Simulation summary

[optB88-vdW//rev-vdW-DF2] reaction Ti(N(CH3)2)2Cl2* → Ti(N(CH3)2)2Cl* + Cl* on Si-terminated C54-TiSi2(111) (remark: the same calculation in rev-vdW-DF2 missed its lab check): forward activation barrier from the adsorbed reactant = 0.89 eV, ETS − E(gas-phase reactant) = -0.94 eV
[r2SCAN+rVV10//rev-vdW-DF2] decomposition of surface-bound CHCHCO to surface-bound CCHCO and hydrogen adatom on Ru(0001) (remark: the same calculation in rev-vdW-DF2 missed its lab check): forward activation barrier from the adsorbed reactant = 0.37 eV
[optB88-vdW//rev-vdW-DF2] C2H6_ad → 2 CH3_ad on Ir(111) (remark: the same calculation in rev-vdW-DF2 missed its lab check; only an estimate, as no saddle converged): forward activation barrier from the adsorbed reactant = 1.76 eV, ETS − E(gas-phase reactant) = 1.44 eV
[r2SCAN+rVV10//rev-vdW-DF2] the reaction SiCl3* → SiCl2* + Cl* on Mo(110) (remark: the same calculation in rev-vdW-DF2 missed its lab check; the saddle is mainly another motion than the bond's breaking): forward activation barrier from the adsorbed reactant = 0.01 eV
[rev-vdW-DF2] PH* + * → H* + P* on Al-terminated RuAl(100), with * a surface site (remark: this method missed its lab check): forward activation barrier from the adsorbed reactant = 0.12 eV
[optB88-vdW//rev-vdW-DF2] CH3NHC* → CH3NC* + H* step on the Si-terminated RhSi(011) slab (MnP prototype, axes b < a < c) (remark: the same calculation in rev-vdW-DF2 missed its lab check): forward activation barrier from the adsorbed reactant = 1.05 eV
[rev-vdW-DF2] cleavage of fluorine from surface-bound CCCHCCF, with CCCHCC and F both staying adsorbed, on θ-CuAl2(001) terminated by aluminum (remark: this method missed its lab check): forward activation barrier from the adsorbed reactant = 0.40 eV
[r2SCAN+rVV10//rev-vdW-DF2] surface dissociation step CH3CNCH3* + * → CH3CNCH2* + H* on Al/Rh-terminated RhAl(110) (remark: the same calculation in rev-vdW-DF2 missed its lab check): forward activation barrier from the adsorbed reactant = 1.33 eV